Simulation summary

crystal; symmetry; method; harmonic average of the effective mass of holes over crystal directions [m₀]; excess enthalpy over a mechanical mixture of Cm Al₅InP₆ and Cm Al₅InAs₆ [meV per atom]
Al5InAs3P3; P1; DFT-PBEsol; 0.268; 2.617